Calculated properties

formula, symmetry, case, method, remark, substitution energy [eV]
Sr4BiTe3, Pm-3m, "I substituting for Te, 1 in 12", TM, doubtful: it includes the strain energy of another functional's geometry, -1.06
Mg3BN3, P4/mmm, "Sr substituting for Mg (4-fold site), 1 in 12", LAK, doubtful: it includes the strain energy of another functional's geometry, 2.26
NbW3Mo2C3, P3m1, "V substituting for Nb, 1 in 4", r2SCAN+rVV10, -, 0.07
LiAlSi2O6, C222, "Ge on the Al site, on 1 of 4 sublattice sites", MS1, doubtful: it includes the strain energy of another functional's geometry, 6.31
chalcopyrite ZnGeP2, I-42d, "Si on the Zn site, on 1 of 8 sublattice sites", PBEsol, doubtful, 1.61
CuAlSTe, I212121, "Ge on the Al site, on 1 of 8 sublattice sites", r²SCAN, -, 2.34
Sr2CaIr, Pnma, "Co substituting for Ir, 1 in 8", PBEsol, -, 1.73
TiSn2S2Se4, Cm, "Bi substituting for Se (site 1 of 4), 1 in 12", r2SCAN+D3(BJ), -, 1.00
YCo2AlC, Cmcm, "Hf substituting for Y, 1 in 6", PBEsol, -, 0.33
Rh5Pt7, C2/m, "Ir substituting for Pt (next to 6 Pt and 6 Rh), 1 in 21", optB88-vdW, doubtful: it includes the strain energy of another functional's geometry, 0.07
LaRh2GaGe, I4mm, "In on the Ga site, on 1 of 5 sublattice sites", BLYP, doubtful: it includes the strain energy of another functional's geometry, 0.93
Sr2TaRuO6, Fm-3m, "Bi substituting for Ta, 1 in 4", PET-OMat-S (machine-learned potential), -, 8.22